Simulation summary

With transition-state theory on PBE0-D3(BJ), we obtain for the gas-phase reaction SnMe3(tBu) → SnHMe3 + Me2C=CH2 (remark: not checked against measurements) a log10 of the high-pressure-limit rate constant in s⁻¹ at 200 °C of -22.1, a log10 of the high-pressure-limit rate constant in s⁻¹ at 300 °C of -15.8 and a log10 of the high-pressure-limit rate constant in s⁻¹ at 400 °C of -11.4. Calculations on the gas-phase reaction Lu(NEtMe)3 → LuH(NEtMe)2 + MeN=CHMe with transition-state theory on r2SCAN-D4//PBE0-D3(BJ) (remark: not checked against measurements; the saddle lies below the separated products) yield a log10 of the high-pressure-limit rate constant in s⁻¹ at 200 °C of 0.0, a log10 of the high-pressure-limit rate constant in s⁻¹ at 300 °C of 3.6 and a log10 of the high-pressure-limit rate constant in s⁻¹ at 400 °C of 6.2.